Calculations on Pd9Cu3B5 (P-62m, #189) with r²SCAN yield a ρ × λ (worst axis) of 39.6 ×10⁻¹⁶ Ω m².
With r²SCAN, we obtain for YPd6Zn (P4/mmm, #123) a ρ × λ (worst axis) of 12.2 ×10⁻¹⁶ Ω m².
With r²SCAN, we obtain for SrZn2Ga5 (Immm, #71) a ρ × λ (worst axis) of 31.4 ×10⁻¹⁶ Ω m².
Calculations on Dy2Cu12Ga5 (R-3m, #166) with r²SCAN yield a ρ × λ (worst axis) of 16.6 ×10⁻¹⁶ Ω m².